Computed values

According to PBEsol on HSE06 geometries, substitutional Si on the P site (Si_P) in zinc-blende InP (charge 0, spin 1/2, about Cs symmetry) (remark: sensitive to the k-mesh) has a combined contribution of all indium atoms to the net spin magnetisation of 0.13 electrons, a combined contribution of all phosphorus atoms to the net spin magnetisation of 0.71 electrons and a combined contribution of all silicon atoms to the net spin magnetisation of 0.15 electrons.
According to RPBE//r²SCAN+rVV10, the reaction ZnEt* → Zn* + Et* (further dissociation; following ZnEt2 → ZnEt* + Et*; the grafted Zn is bonded to one Ge of the surface) on bare Ge(100), with buckled dimers (p(2×2)) (1.28 nm² cell) (remark: not checked against measurements) has an E_a of 0.83 eV and a reverse activation barrier E_a(rev) of 0.97 eV.
At the DD-r²SCAN level, substitutional Br on the O site (Br_O) in bixbyite In2O3 (net spin 1 μB at charge +2 and 0 μB at charge +1) (remark: such barriers missed their lab check, and real ones can be far lower) shows a classical electron capture barrier at charge +2 from the configuration coordinate diagram of 0.33 eV.
At the HSE06-D3(BJ)//r²SCAN+rVV10 level, the reaction O-ZnEt* + H2O2 → O-Zn(OEt)* + H2O (oxidant's insertion; following O-H* + ZnEt2 → O-ZnEt* + C2H6; the grafted Zn is bonded to one O and one OH of the surface) on hydroxylated wurtzite ZnO(0001), with 5.6 bridging OH per nm² (1.08 nm² cell) (remark: not checked against measurements; other bonds change too; the polar slab has an unscreened field) shows a net reaction energy including product desorption, from separated reactants to separated products of -3.82 eV, a reaction energy to the adsorbed product state, referenced to the separated reactants, before desorption of -5.07 eV and a desorption energy of the volatile product of 1.25 eV.
At the DFT (r2SCAN) level, migration of Cu atoms along the symmetric Σ7 [-111] tilt grain boundary on the (321) plane in fcc Ir (remark: this method missed its lab check) shows an energy difference between substitutional Cu and the most stable state of Cu there of 0.00 eV, an energy of the Cu–vacancy pair on the Ir lattice sites above the Cu ground-state configuration there of 1.32 eV and a relative energy of the Cu interstitial or interstitialcy, referenced to the most stable Cu state there of 0.96 eV.
At the hybrid DFT (HSE06) level, P on Ge's site in α-quartz GeO2 [P3121] (net spin 1 μB at charge 0 and 0 μB at charge -1) (remark: one charge is never the lowest (negative U)) shows a mass-weighted structural difference ΔQ = (Σ m_i ΔR_i²)^½ between charge states 0 and -1 of 3.70 amu^½ Å and a maximum atomic displacement between charge states 0 and -1 of 0.31 Å.
According to hybrid DFT (HSE06), Y on Al's site next to Zn on Al's site in wurtzite AlN [P63mc] (charge +1, spin 1, about C1 symmetry, nucleus: Al with 4 N at 1.87 to 1.91 Å, 4.34 Å from the atom with the most spin) has a ²⁷Al quadrupolar coupling constant of 5.07 MHz, an asymmetry parameter η of 0.37, a net spin within the atom's Voronoi cell of -0.003 electrons, a s-projected spin magnetization within the atom's PAW sphere of -0.003 electrons, a site-projected net spin of p character (PAW sphere) of -0.004 electrons and a d-orbital spin population in the atom's PAW sphere of 0.004 electrons.
At the r²SCAN+rVV10//rev-vdW-DF2 level, the sublimation 1/2 Ca2(C9H21N2O)2(hmds)2(s) → CaC15H39N3OSi2(g) (C9H21N2O has SMILES CCC([O-])(CN(C)C)CN(C)C) (molecular crystal, space group Pbca, 4 formula units per primitive cell, hypothetical packing copied from the Sr analogue) (remark: the same calculation in rev-vdW-DF2 missed its lab check on differences between like compounds) shows an electronic sublimation energy (no vibrational corrections) of 219.9 kJ/mol and an approximate solid-to-gas enthalpy change at 298 K (static energy change − 2RT) of 214.9 kJ/mol.
According to LAK on r²SCAN geometries, an O atom (bonded to 2 In and 2 Ga; 2.85 Å from the defect) at an O vacancy (charge 0; the missing O was bonded to 1 In and 2 Ga; nearest metals Ga at 1.6 Å, Ga at 1.6 Å, In at 2.3 Å, Ga at 3.5 Å and Ga at 3.8 Å) in amorphous indium gallium zinc oxide with an atomic ratio of In:Ga:Zn = 2:3:1 (remark: such values missed their lab check; a learned potential made the glass) has a ¹⁷O C_Q of -3.63 MHz.
According to HSE06 on r²SCAN geometries, an O atom (neighbours Ga at 1.87 Å (which has 4 O), Ga at 1.91 Å (4 O), Ga at 2.01 Å (4 O); 2.73 Å from the defect) at an O vacancy with one H 2.6 Å away (charge 0; as H on metal; the missing O was bonded to 1 Ga and 3 Zn; the metals nearest to the vacant site are Ga at 2.0 Å, Zn at 2.3 Å, Zn at 2.6 Å, Zn at 2.8 Å and Zn at 3.3 Å) in low-density a-InGaZnO4 model with ρ = 5.53 g·cm⁻³ (remark: a learned potential made the glass; the structure isn't a minimum in HSE06; it may ionize in a larger cell; this form is never the stable one in HSE06) has a s-projected atomic spin population (PAW sphere) of 0.010 electrons and a spin-up minus spin-down p occupancy of the atom's PAW sphere of 0.030 electrons.
At the r²SCAN molecular dynamics level, the recoil ejection of Hf from the surface of amorphous HfO2 with 6.7 OH per nm² (kick along the outward normal to the Hf atom, which has 7 Hf-O bonds to the surface and lies 4.27 Å below the highest atom, 1.19 nm² cell at 0 K, one trajectory after a recoil of 27.55 eV, the departing fragment being the kicked atoms with any ligands that hung on them, less any that have broken away) (remark: a learned potential made the glass) shows a largest surface-ward force on the departing fragment of 9.76 eV/Å and a Δz of the departing fragment at the maximum restoring force of 3.72 Å.
At the PBEsol ΔSCF on r²SCAN+rVV10 geometries level, a C atom (in C8H25N4Zr; bonded to 3 H and N; one of 8 alike) of reacted Zr(NMe2)4 (turned into C8H25N4Zr (with H from the slab, on O)) on SiO2(0001) (α-quartz, 9.7 geminal silanols/nm²) (coverage 0.70 per nm²) (remark: not checked against measurements; other products may be lower) shows a C 1s CLS relative to gas-phase Zr(NMe2)4 reference (C bonded to 3 H and N, mean over 8 atoms) of -0.24 eV.
According to hybrid DFT (HSE06), a Si vacancy near the interface of pseudomorphic Si0.5Ge0.5 on Si(001) (7.5 Å into the Si from interface 1, at a site bonded to 4 Si) (remark: one site in one model; one charge is only metastable; this method missed its lab check) has a +1/0 CTL with respect to the VBM of Si of 0.15 eV and a separation of the Si conduction-band bottom from the +1/0 charge-state transition level, E_CBM − ε of 0.97 eV.
At the DD-r²SCAN level, Zr on Ga's site next to a vacancy of Ga in beta-Ga2O3 [C2/m] (on the Ga site with 4 O neighbours at a mean 1.84 Å and the Ga site with 4 O neighbours at a mean 1.84 Å, net spin 2 μB at charge 0 and 1 μB at charge -1) (remark: it has rearranged away from the named sites; one charge is never the lowest (negative U); such values missed their lab check) shows a luminescence band width at 0 K for capture of an electron by the defect with charge 0 of 0.58 eV.
At the HISS level, H_i near the SiO2/GaN(1-100) interface (4.6 Å into the amorphous SiO2 from interface 1, bonded to 1 O at charge +1, bonded to 1 Si at charge -1, Fermi level at the VBM of GaN, against H2 molecules) (remark: one site in one model; its depth differs with its charge; not checked against measurements) shows a ΔE_f, charge state +1 of -2.61 eV and a ΔE_f, charge state -1 of 5.51 eV.
According to DD-PBE0 on HSE06 geometries, substitutional Hf on the La site neighboring a vacant La site (Hf_La–Va_La) in A-type La2O3 (charge +1, spin 1/2, about C1 symmetry, nucleus: La with 7 O at 2.26 to 2.81 Å, 3.35 Å from the atom with the most spin) (remark: a lower, rearranged state exists) has a net spin within the atom's Voronoi cell of 0.005 electrons.
According to TASK, an O vacancy with added 2 H near the interface of SiO2 on Si(001) (model 2) (0.2 Å into the amorphous SiO2 from interface 1) (remark: one site in one model; one charge is only metastable; the same calculation in HSE06 missed its lab check) has a +2/+1 CTL with respect to the VBM of Si of -0.63 eV, a +2/0 CTL with respect to the VBM of Si of -1.50 eV and a +1/0 CTL with respect to the VBM of Si of -2.36 eV.
According to r²SCAN ΔSCF, a Zn atom (with a share of the trapped electrons; neighbours O at 1.98, 2.04 and 2.09 Å; nearest metal Ga at 2.35 Å; 1.25 Å from the defect) at an O vacancy with one H 4.1 Å away (charge -1; as H on metal; the missing O was bonded to 2 Ga and 1 Zn; the metals nearest to the vacant site are Zn at 1.3 Å, Ga at 1.4 Å, Ga at 2.5 Å, Ga at 3.3 Å and Ga at 3.7 Å) in amorphous Ga-Zn oxide (Ga:Zn = 2:1) (remark: not checked against measurements; a learned potential made the glass; metals trap two of the electrons; includes a lasting rearrangement of the glass; without the cell's charged background, about 0.2 eV higher per unit of positive charge) has a Zn 2p BE shift vs. mean Zn BE of the defect-free film of -0.66 eV.
At the HSE06 on r²SCAN geometries level, an O atom (bonded to 1 In and 2 Ga at 1.86 to 2.12 Å) in amorphous ternary oxide containing indium and gallium in a mole ratio of 1 to 5 (defect-free, quenched sample 7) (remark: such values missed their lab check; a learned potential made the glass) shows a ¹⁷O C_Q of 4.70 MHz.
At the TASK level, an O vacancy near the interface of amorphous Al2O3 on ZnO(11-20) (3.1 Å into the amorphous Al2O3 from interface 1, at a site bonded to 4 Al) (remark: one site in one model; shallow levels aren't counted; a lower structure may be missing) shows a stable charge state q for E_F anywhere in the ZnO band gap of 2 e.
At the r²SCAN+rVV10 level, Ru(EtCp)2 adsorbed on fluorinated bixbyite Y2O3(111), with 3.1 bridging F per nm² (coverage 0.52 per nm², intact) (remark: not checked against measurements) shows a binding energy to the surface (negative if bound) of -1.32 eV.
According to rev-vdW-DF2, SiH3CH3 adsorbed on Si-terminated IrSi(011) (axes b < a < c) precovered with 4.4 PF3 per nm² (1.57 nm² cell) (remark: this method missed its lab check on clean surfaces) has a ΔE_ads (negative for stable adsorption) of -0.27 eV.
According to LAK on r²SCAN geometries, a Zn atom (bonded to 4 O; 3.32 Å from the defect) at an O vacancy (charge +2; the missing O was bonded to 1 In and 3 Zn; nearest metals Zn at 1.8 Å, In at 2.5 Å, Zn at 2.5 Å, Zn at 2.6 Å and In at 3.3 Å) in amorphous ternary oxide containing indium and zinc in a mole ratio of 1 to 2 (remark: such values missed their lab check; a learned potential made the glass; includes a lasting rearrangement of the glass) has a ⁶⁷Zn C_Q of -13.5 MHz.
At the LC-ωPBE-D3(BJ)/SMD//B3LYP-D4 level, the aqueous reaction HOCl + Ge(OH)3(GeH3) → HCl + Ge(OH)3(OGeH3) (undissociated molecules at 1 mol/L in pure water, no explicit solvent) (remark: checked against only a few measurements) shows a free-energy change ΔG from reactants to products at 25 °C of -284.2 kJ/mol.